According to PET-OMat-S (machine-learned potential), NiMn2Fe (#10) (remark: without LO-TO splitting) has an ω_max(Γ) of 277 cm^-1.